Calculations on the Co_Ti defect in rutile titanium(IV) oxide (net spin 4 μB at charge -1 and 3 μB at charge -2) with DD-r2SCAN (remark: the spin is unsure; depends on the cell's size; such barriers missed their lab check, and real ones can be far lower) yield a classical e⁻ capture barrier (CCD curve crossing, q_initial = -1) of 0.65 eV and a Marcus-theory energy barrier to electron capture, initial charge -1 of 0.54 eV. Calculations on Hf on Zr's site next to Mg on Zr's site in monoclinic ZrO2 (P21/c) (charge -1, spin 1/2, about C1 symmetry, nucleus: O with 2 Zr at 1.99 to 2.02 Å and 1 Mg at 2.14 Å, 2.77 Å from the atom with the most spin) with HSE (remark: this charge is never the stable one) yield an isotropic ¹⁷O hyperfine constant A_iso of -3.74 MHz, an anisotropic ¹⁷O hyperfine coupling constant b (A∥ = a + 2b) of -4.19 MHz, a ¹⁷O quadrupole coupling constant of 1.08 MHz, an asymmetry parameter η of 0.18, an atomic spin population (Voronoi partitioning) of 0.022 electrons and a N_s↑ − N_s↓ in the atom's PAW sphere of 0.001 electrons. With HISS, we obtain for the Zn_C defect in cubic diamond (carbon) (net spin 3 μB at charge +1 and 2 μB at charge 0) (remark: the spin is unsure; such values missed their lab check) a luminescence band width at 0 K for capture of an electron by the defect with charge +1 of 0.28 eV and a 0 K emission peak width (FWHM) for capture of a VBM hole by the 0 charge state of 0.27 eV. With r²SCAN, we obtain for nickel monoaluminide (#221) (in uniaxial strain normal to (110), lateral lattice held) (remark: past the first instability in r2SCAN) an in-plane normal stress along [001] at maximum stress (tension positive) of 15.1 GPa, an in-plane normal stress perpendicular to [001] at maximum stress (tension positive) of 6.99 GPa, a d_min(Ni–Al) at peak stress (neighbor pairs of the unstrained lattice) of 2.48 Å, a maximum Ni–Al bond length at peak stress (bonds as defined in the unstrained crystal) of 2.83 Å, a shortest Ni–Ni bond length at peak stress among bonds present in the unstrained crystal of 2.86 Å and a maximum Ni-Ni distance at maximum stress among pairs that are neighbors at zero strain of 3.18 Å. Calculations on the gas-phase abstraction Ti(N(CH3)2)2Cl2 + O → Ti(CH3NCH2)(N(CH3)2)Cl2 + OH with r2SCAN-D4//ωB97X-D3(BJ) (remark: the same calculation in ωB97M-V missed its lab check on transition metals' reaction enthalpies) yield an enthalpy of reaction at 298 K of -81.8 kJ/mol. Calculations on polar orthorhombic ZrO2 (space group 29) with cation-site Eu at 12.5% and compensating O vacancies on 3.12% of the O sublattice (stress-free, one quasi-random Zr28Eu4O62 cell, uniform polarization reversal through the tetragonal structure) with r2SCAN+rVV10 (remark: not checked against measurements; a more distorted form of the stress-free polar phase is lower; the tetragonal structure is distorted; the reversed state isn't stable) yield a barrier to reach the tetragonal phase of 5.7 meV per formula unit. With RPBE//rev-vdW-DF2, we obtain for CO adsorbed on Al-terminated γ-TiAl(110) precovered with 17.5 Al per nm² (1.37 nm² cell) (remark: the same calculation in rev-vdW-DF2 missed its lab check on clean surfaces) a ΔE_ads (negative for stable adsorption) of 0.09 eV and a change in adsorption energy relative to the clean surface (positive = weaker binding) of 0.99 eV. Calculations on C on O's site next to Ca on Ga's site in beta-Ga2O3 (C2/m) (charge 0, spin 1/2, on the O site with 3 Ga at a mean 1.91 Å and the Ga site with 6 O at a mean 2.00 Å, about C1 symmetry, nucleus: Ga with 5 O at 1.99 to 2.08 Å and 1 C at 2.06 Å, 2.06 Å from the atom with the most spin) with r2SCAN on HSE06 geometries yield a ⁶⁹Ga quadrupole coupling constant of -26.8 MHz and an atomic spin population (Voronoi partitioning) of 0.003 electrons. Calculations on SiH2Cl2* → SiHCl2* + H* on NiSi2(111), Si-terminated, 5.2 CH2CHCH2 nm⁻² precoverage (1.15 nm² cell) with r2SCAN+rVV10//rev-vdW-DF2 (remark: not checked against measurements; the surface itself rearranges; the layer has a lower arrangement that the search missed; the search may have missed a lower arrangement of the layer) yield a reaction energy for separately adsorbed reactants and products of -0.31 eV. Calculations on RuCl2(CO)3 on Al-terminated RuAl(100) with 3.7 preadsorbed C2H5 per nm² (1.07 nm² cell) with optB88-vdW//rev-vdW-DF2 (remark: the same calculation in rev-vdW-DF2 missed its lab check on clean surfaces; the layer rearranges into a higher form than its reference, and a lower one may exist; an adsorbed state may be short-lived; it may split as it lands; it binds differently on the clean surface) yield a change in adsorption energy relative to the clean surface (positive = weaker binding) of 0.89 eV. With HISS, we obtain for S substituted for the threefold-coordinated N of a dangling bond backed by three Ga, near the Al2O3/GaN(0001) interface (1.3 Å into the GaN from interface 2, the N face, (000-1), of GaN against Al2O3) (remark: one site in one model; not checked against measurements) a passivation reaction energy (negative if exothermic) exchanging atoms with orthorhombic S8 and N2 molecules (Fermi level at mid-gap of GaN) of -1.93 eV. With r²SCAN, we obtain for a substrate-free layer, 0.39 nm thick, parallel to the (111) plane of hafnium(III) nitride (#225) (3 atomic layers, both faces Hf-terminated) (remark: this method missed its lab check on elements' work functions; magnetic here, unlike the bulk, perhaps spuriously) a workfunction ϕ of 4.67 eV. Calculations on the reaction chd* → cyclo[CH2CHCHCHCHCH]* + H* on Mo(110) precovered with 2.9 (CH3)3CN per nm² (1.75 nm² cell, chd: 1,3-cyclohexadiene) with harmonic transition-state theory on optB88-vdW//rev-vdW-DF2 (remark: the same calculation in rev-vdW-DF2 missed its lab check on clean surfaces' barriers; may be too fast, as any rise to the separated fragments isn't counted) yield a log10 of the rate constant of the forward reaction in s⁻¹ at 200 °C of 10.1, a log10 of the rate constant of the forward reaction in s⁻¹ at 300 °C of 10.6 and a log10 of the rate constant of the forward reaction in s⁻¹ at 400 °C of 11.0. With r²SCAN, we obtain for the 15 O atoms (those within 4 Å of the defect) at an O vacancy holding two H (charge 0; as two H on metals; the missing O was bonded to 1 Ga and 3 Zn; nearest metals Ga at 1.7 Å, Zn at 2.2 Å, Zn at 2.4 Å, Zn at 2.5 Å and Zn at 3.3 Å) in amorphous oxide of Ga and Zn in the atomic ratio 1:2 (remark: not checked against measurements; a learned potential made the glass; includes a lasting rearrangement of the glass) an average initial-state O 1s core-level binding energy shift relative to the same atoms in the defect-free structure of 0.13 eV. Calculations on N2O adsorbed on W(110), with half a layer of O in threefold hollows (2×1) (coverage 0.88 per nm², reacted: split into N2 (on W) and O (on W), 1 N-O bond opened) with rev-vdW-DF2 (remark: not checked against measurements; other products may be lower) yield an E_ads for reactive adsorption from the gas phase (negative if exothermic) of -4.50 eV. Calculations on the reaction of adsorbed NH3 with adsorbed F to give adsorbed NH2 and adsorbed HF on Ru(0001) pre-covered with 11.8 F atoms per nm² (1.02 nm² cell) with harmonic transition-state theory on RPBE//rev-vdW-DF2 yield a log10(k_f/s⁻¹) at 200 °C, per site at unit coverages of -3.0, a log10(k_f/s⁻¹) at 300 °C, per site at unit coverages of -0.3 and a log10(k_f/s⁻¹) at 400 °C, per site at unit coverages of 1.7.